Calculated properties

At the r²SCAN level, Al<sub>2</sub>GaAs<sub>3</sub> in Imm2 shows a formation energy from the elements of -0.6 eV per atom. According to LDA, In substituting for Ga in GaAl5As6 in P3m1 (1 in 4) has a theoretical largest energy gap near the Fermi level of 1.063 eV and a theoretical HOMO-LUMO energy gap ΔE<sub>HL</sub> of 1.063 eV. At the PW91 level, a neutral Cu-on-Lu antisite in LuCu5 in F-43m (24-atom cell, Lu-rich) (remark: doubtful: it includes the strain energy of another functional's geometry) shows an E<sub>form</sub> of 2.4 eV. At the MS2 level, TiTaCN in R3m shows a mean density of states in a window of roughly ±0.4 eV centred on E<sub>F</sub> of 0.325 states/eV per atom. At the GGA-PBEsol level, a neutral Si vacancy (site 2 of 7) in W3MoGeSi7 in Pm (24-atom cell, from the pure elements) shows an E<sub>form</sub> of 2.9 eV. At the HSE06@PBE level, Al<sub>4</sub>P<sub>2</sub>AsSb (010) in Cm (8.1 Å film) shows an E<sub>vac</sub> − E<sub>CBM</sub> of 3.9 eV. At the PBE+D3(BJ) level, a neutral Cl vacancy (next to 3 W) in WMoP2Cl2 in P3m1 (under +2.25% of biaxial strain in the (0001) plane, 24-atom cell, from the pure elements) shows an E<sub>form</sub> of 2.9 eV. According to rev-vdW-DF2, Nb<sub>4</sub>N<sub>5</sub> (001) in I4/m (4.3 Å film) has a mean density of states in a window of roughly ±0.2 eV centred on E<sub>F</sub> of 0.249 states/eV per atom.